First-principles data

Task: estimate the r²SCAN result for TiNiRhIn [F-43m].
Answer: reflectance (450 nm) 53 %, reflectance (550 nm) 44 %, reflectance (633 nm) 50 % and reflectance (650 nm) 51 %